Calculated properties

Crystal  Space group  Case  Method  Remark  Result
ordered Hf<sub>0.5</sub>Zr<sub>0.5</sub>O<sub>2</sub>  P2<sub>1</sub>/m, #11  (010)-oriented surface, 7.1 Å film  LAK  -  ionization energy 6.17 eV
Al5P4As  Imm2  -  PBE+D3(BJ)  doubtful: it includes the strain energy of another functional's geometry  formation energy -0.54 eV per atom